When a Na–H defect pair (Na_Ca–H_i) in CaF2 (space group Fm-3m, #225) (charge 0, C2v symmetry, local vibrational mode: the 2nd highest of 4, a bend or wag of H across its bonds to F and F) is calculated with r2SCAN meta-GGA, the harmonic frequency ω is 1522 cm-1 and the harmonic wavenumber with deuterium substituted for the hydrogen atom of the defect is 1086 cm-1.
When the band of the bend of OH bonded to two Al (mixed with the bend of OH bonded to two Al and Mo; the 2nd highest in wavenumber of 3 such; 5 modes per cell) at the reacting site after the step O-H* + O-MoF5* → (O)2MoF4* + HF (earlier: MoF6 binds at O-H and loses F as HF) on hydroxylated α-Al2O3(0001) (15.3 bridging OH/nm²) (1.4 nm² per periodic cell) is calculated with r2SCAN+rVV10 (remark: such values missed their lab check in r2SCAN+rVV10; the product may have lower forms), the intensity-weighted band centre (harmonic) is 929 cm-1 and the harmonic frequency ω of the deuterated analog (D for H) is 734 cm-1.
When the band of the antisymmetric N-H stretch of hydrogen-bonded NH2 bonded to Si (one mode per cell) at the reacting site before the step N-H* + SiMe3(NMe2) → N-SiMe3* + HNMe2 on amorphous Si3N4 with 4.3 NH2 and 4.3 NH per nm² (1.2 nm² cell) is calculated with GGA-PBEsol (remark: such values missed their lab check in r2SCAN+rVV10; one small patch, and a learned potential made the glass), the harmonic frequency ω is 3540 cm-1.
When the band of the rock of CH3 bonded to N (mixed with the antisymmetric N-C stretch of CH3 bonded to N; the 3rd highest in wavenumber of 3 such; 6 modes per cell) at the reacting site after the step O-H* + Hf(NMe2)4 → O-Hf(NMe2)3* + HNMe2 on AlN(10-10) with all Al on-top sites singly occupied by OH and all N on-top sites by H (0.9 nm² per periodic cell) is calculated with r2SCAN+rVV10 (remark: noisy force constants; the product may have lower forms), the intensity-weighted band centre (harmonic) is 1084 cm-1 and the harmonic frequency ω of the deuterated analog (D for H) is 832 cm-1.
When the band of the bend of OH bonded to Ga and Hf (the higher in wavenumber of 2 such; one mode per cell) at the reacting site after the step O-H* + HfCl4 → O-HfCl3* + HCl on amorphous InGaZnO4 with 6.9 OH per nm² (1.2 nm² cell) is calculated with rev-vdW-DF2 (remark: such values missed their lab check in r2SCAN+rVV10; one small patch, and a learned potential made the glass; the product may have lower forms), the harmonic frequency ω is 865 cm-1.
When the band of the bend of OH bonded to Si (mixed with the Si-O stretch of OH bonded to Si; the higher in wavenumber of 2 such; one mode per cell) at the reacting site before the step O-HfCl3* + MeNH2 → O-HfCl2(NHMe)* + HCl (earlier: HfCl4 binds at O-H and loses Cl as HCl) on alpha-cristobalite SiO2 (101) surface carrying 4.9 × 10¹⁴ single silanols/cm² (1.6 nm² per periodic cell) is calculated with r2SCAN+rVV10 (remark: such values missed their lab check in r2SCAN+rVV10), the harmonic frequency ω is 912 cm-1.
We ran RPBE at r2SCAN's lattice on a Cl–N defect pair (Cl_O–N_O) in Cu2O (space group Pn-3m, #224) (charge 0, Cs symmetry, local vibrational mode: the 2nd highest of 2 found about its light atoms) (remark: its lab check passed, but had no case like this; the structure may be metastable in r2SCAN; may lie within the host's longitudinal optical band) and found that its harmonic frequency ω is 675 cm-1.
When the band of the Ta-Cl stretch of Cl bonded to Ta (one mode per cell) at the reacting site after the step O-H* + TaCl5 → O-TaCl4* + HCl on HfO2(-111) (monoclinic, hydroxylated, terminal OH 2.3/nm², bridging OH 2.3/nm²) (1.3 nm² per periodic cell) is calculated with GGA-PBEsol (remark: such values missed their lab check in r2SCAN+rVV10; the product may have lower forms), the harmonic frequency ω is 368 cm-1.
When the band of the skeletal bend at CH bonded to two C and Ru (the higher in wavenumber of 2 such; one mode per cell) at the reacting site after the step Ru(EtCp)2 → C14H17Ru* + H* (Ru(EtCp)2 dissociates at a C-H bond of an ethyl's CH3) on pristine Ir(111) (1.0 nm² per periodic cell) is calculated with GGA-PBEsol (remark: such values missed their lab check in r2SCAN+rVV10; the product may have lower forms), the harmonic frequency ω is 887 cm-1.
We ran r2SCAN meta-GGA on a P–F defect pair (P_N–F_i) in GaN (charge -1, Cs symmetry, local vibrational mode: the 6th highest of 9, mostly of atoms other than the defect's F, in a phonon gap) (remark: its lab check passed, but had no case like this; the structure may be metastable in r2SCAN) and found that its harmonic frequency ω is 447 cm-1.
When the band of the skeletal bend at Si bonded to three F and two Ru (mixed with the Ru-F stretch of F bonded to Ru and Si; the lower in wavenumber of 2 such; one mode per cell) at the reacting site before the step F* + SiF3* → SiF4 (earlier: SiF4 dissociates at its bond to F) on pristine Ru(0001) (1.0 nm² per periodic cell) is calculated with GGA-PBEsol (remark: such values missed their lab check in r2SCAN+rVV10), the harmonic frequency ω is 296 cm-1.
When the P self-interstitial in InP (charge +1, Cs symmetry, local vibrational mode: the highest of 7 found about its light atoms) is calculated with r2SCAN meta-GGA, the harmonic frequency ω is 433 cm-1 and the vibrational wavenumber in the harmonic approximation using a cell with 64 sites and a single k point is 434 cm-1.